First-principles data

Task: estimate the r²SCAN+rVV10 result for tetragonal TlInTeSe₄ [#82].
Answer: G-modulus 16 GPa and Young's modulus 40 GPa

Task: estimate the r²SCAN+rVV10 result for tetragonal CdZn₃Sn₄N₈ [#81].
Answer: G-modulus 61 GPa and Young's modulus 162 GPa

Task: estimate the r²SCAN result for trigonal Ti₃H₅O [#164].
Answer: G-modulus 39 GPa and Young's modulus 101 GPa

Q: What does r²SCAN+rVV10 give for Na7CuSi8O8N8 [P1]?
A: The G-modulus is 65 GPa and the Young's modulus is 163 GPa.

Task: estimate the r²SCAN result for monoclinic Cu₃Cd₂Zn₂GaAl₂Te₈Se₂ [#5].
Answer: G-modulus 24 GPa and Young's modulus 62 GPa

Q: What does r²SCAN give for cubic RuZn₆ [#225]?
A: The G-modulus is 55 GPa and the Young's modulus is 143 GPa.

Task: estimate the r²SCAN+rVV10 result for trigonal PbPa₂O₆ [#162].
Answer: G-modulus 36 GPa and Young's modulus 95 GPa

Q: What does r²SCAN give for trigonal CaCuI [#164]?
A: The G-modulus is 8 GPa and the Young's modulus is 20 GPa.

Task: estimate the r²SCAN result for monoclinic LiGdSi₂N₄ [#7].
Answer: G-modulus 70 GPa and Young's modulus 181 GPa

Task: estimate the r²SCAN+rVV10 result for monoclinic GeSiS₃ [#14].
Answer: G-modulus 14 GPa and Young's modulus 34 GPa

Task: estimate the GGA-PBEsol result for C49 HfSi₂.
Answer: G-modulus 102 GPa and Young's modulus 247 GPa

Q: What does r²SCAN give for cubic Mg₂GeO₄ [#227]?
A: The G-modulus is 109 GPa and the Young's modulus is 271 GPa.
Measurements on it find a shear modulus of 110 GPa (spinel, single crystal, 298 K).